| Crystal | Functional | Remark | Result |
|---|---|---|---|
| Cc Ga2Se3(010) on Fd-3m C(110) | r2SCAN+rVV10 with HSE06 band edges | - | valence band offset of Ga₂Se₃ with respect to C 0.568 eV; conduction band offset of Ga₂Se₃ with respect to C -2.68 eV |
| perovskite PrScO₃(100)/cubic SrTiO₃(110) heterojunction | r2SCAN+rVV10 with HSE06 band edges | 4f levels left out | valence band offset of PrScO₃ with respect to SrTiO₃ -0.292 eV; conduction band offset of PrScO₃ with respect to SrTiO₃ 2.44 eV |